Computed values

crystal & space group & system & functional & electronic DOS in a window of about ±0.4 eV centered on the Fermi energy [states/eV per atom] \\
\hline
PtAgCu$_6$ & P4/mmm & $\mathrm{Va_{Ag}}^{0}$ center, 32-atom cell & MS0 & 0.331 \\
B2 VRu & Pm-3m & Pd substituting for V, 6.25% Pd & DFT-HSE06 & 0.687 \\
Nb$_4$AgSnC$_2$ & P$\bar{6}$m2 & - & DFT-PBEsol & 0.533 \\
MgZrRuRh & P4mm & - & r2SCAN+rVV10 & 0.443 \\
Pd$_2$Au$_3$CuSn$_6$ & P$\bar{3}$m1 & - & DFT-r2SCAN & 0.354 \\
Ba$_2$AuIn$_4$Ge$_3$ & P$\bar{4}$m2 & - & BEEF-vdW & 0.409 \\
Sr5Al6 & P-6m2 & - & HISS & 0.501 \\
Ba3InO & Pm-3m & - & DFT-r2SCAN & 0.755 \\
Sc$_2$GeTe & R$\bar{3}$m & $\mathrm{O_{i}}^{0}$ center, 28-atom cell & r2SCAN-L & 0.192 \\
Co$_2$Al$_5$ & P6$_3$/mmc & $\mathrm{Ga_{Al}}$ center (next to 10 Al and 3 Co), 1 in 20 & DFT-PBEsol & 0.284 \\
Nb$_4$Ir$_3$Rh & Pmmm & - & DFT-HSE06 & 0.659 \\
BaPdGe$_2$ & R$\bar{3}$m & $\mathrm{Va_{Pd}}^{0}$ center, 52-atom cell & DFT-HSE06 & 0.273 \\